Calculated properties

the aqueous cleavage of the Si-H bond of Si(SiH3)F2-H (a cluster model of silicon) by acid hydrolysis with H3O⁺ (3 further explicit waters, etchant at 1 mol/L, associative path) was studied in PBE0-D3(BJ)/SMD//B3LYP-D4 (remark: this method missed its lab check; the change with temperature is unreliable; probably too high, as the hydronium must stay beside the bond), where its log10 of the Eyring rate per bond in s⁻¹ (80 °C, 1 mol/L of etchant) equals -2.2 and its log10 of the Eyring rate per bond in s⁻¹ (160 °C, 1 mol/L of etchant) equals -1.3.
Within PBE0-D3(BJ)//ωB97X-D3(BJ), the initial complex formed between W(NH$_2$)F$_5$ and NH$_3$ in the gas phase before protolytic cleavage to W(NH$_2$)$_2$F$_4$ and HF (S = 0) (remark: not checked against measurements) is found to have an enthalpy at 298 K relative to the separated reactants of -59.3 kJ/mol.
Within optB88-vdW//rev-vdW-DF2, CF$_3$CHCHC(CF$_3$)O(ads) → CF$_3$CCHC(CF$_3$)O(ads) + H(ads) on Al/Cu-terminated θ-CuAl$_2$(101) (remark: not checked against measurements; the surface itself rearranges) is found to have a reaction energy (each species adsorbed separately) of 0.18 eV.
a t-ZrO$_2$ (101) slab in vacuum (P42/nmc, 6 cation layers) (indexed on a 3.6 × 3.6 × 5.2 Å cell, clean, co-doped with 1 La for Zr and 1 F for O per 45 Å² cell in the second cation layer) was studied in r²SCAN+rVV10 (remark: not checked against measurements), where its mean change on doping in the bond vectors of cation layer 1 (counted from the face near the dopants) equals 0.58 Å, its mean change on doping in the bond vectors of cation layer 2 (counted from the face near the dopants) equals 0.42 Å, its mean change on doping in the bond vectors of cation layer 3 (counted from the face near the dopants) equals 0.10 Å, its mean change on doping in the bond vectors of cation layer 4 (counted from the face near the dopants) equals 0.03 Å, its mean change on doping in the bond vectors of cation layer 5 (counted from the face near the dopants) equals 0.02 Å and its mean change on doping in the bond vectors of cation layer 6 (counted from the face near the dopants) equals 0.04 Å.
Al$_3$V in #139 (D022 structure, shear on the (001) plane in the [110] direction, remaining stresses relaxed to zero) was studied in r²SCAN (remark: not checked against measurements; run without spin, though a magnetic state lies lower at the highest stress; in r2SCAN an instability sets in before the peak), where its engineering shear strain at the peak stress equals 24.5 %.
A Zn atom (in C2H5Zn; bonded to C, and to 2 Cl of the surface) of reacted ZnEt2 (split into C2H5ClZn (with Cl from the slab, on Cl) and C2H5 (on Ge)) on Si0.5Ge0.5(100)-(2×1), with one Cl on each dimer atom (coverage 0.82 per nm²) was studied in r²SCAN ΔSCF on r²SCAN+rVV10 geometries (remark: not checked against measurements; one random arrangement of the alloy; other products may be lower), where its core-level Zn 2p3/2 binding-energy shift (relative to Zn bonded to 2 C in gaseous ZnEt2) equals -0.43 eV, its initial-state part of the Zn 2p3/2 shift (relative to Zn bonded to 2 C in gaseous ZnEt2) equals 1.10 eV and its final-state (screening) part of the Zn 2p3/2 shift (relative to Zn bonded to 2 C in gaseous ZnEt2) equals -1.53 eV.
Al in an interstitial position (Al$_\text{i}$) in GaN (defects of charge +1, no scattering by free electrons or holes, mean over crystal directions) was studied in r²SCAN + T-matrix and Boltzmann transport (remark: this method missed its lab check on dopants that give free carriers; the defect's scattering is probably a little low), where its lattice thermal conductivity at 300 K (1e17 defects/cm³) equals 239 W/(m K), its lattice thermal conductivity at 300 K (1e18 defects/cm³) equals 230 W/(m K), its lattice thermal conductivity at 300 K (1e19 defects/cm³) equals 184 W/(m K), its lattice thermal conductivity at 300 K (1e20 defects/cm³) equals 85.0 W/(m K) and its lattice thermal conductivity at 300 K (1e21 defects/cm³) equals 27.7 W/(m K).
Within HSE06-D3(BJ)//r²SCAN+rVV10 with a CCSD(T) cluster correction, the etch step (*O)3SiF + HF(g) → (*O)2SiF2 + *OH (HF breaking the Si-O back bond, with a neighbouring group of the surface as the proton's relay) on α-quartz SiO$_2$(10-10) with 7.6 vicinal silanols per 100 Å² (simulation cell of 1.31 nm²) (remark: not checked against measurements) is found to have an adsorption energy before reaction (negative if bound) of -0.63 eV and a reaction energy (from the separated reactants to the product) of -0.31 eV.